Formula; Symmetry; Functional; Remark; Relative energy vs. Amm2 ordering [meV/atom]
GaAl3P2As2; No. 35; PBEsol+D3; doubtful: it includes the strain energy of another functional's geometry; 0.307